4H-SiC (P6₃mc, #186), Be substitutional on C, k-type C site, M = 2 μB (q = +2), M = 3 μB (q = +1), metastable structure at q = +2 by DD-r2SCAN (remark: it has rearranged away from the named sites; one charge is never the lowest (negative U); one vibration describes it poorly; such barriers missed their lab check, and real ones can be far lower) → classical hole-capture energy barrier from the crossing of the configuration-coordinate curves, initial charge +1 0.02 eV, Marcus hole-capture barrier, q = +1 0.01 eV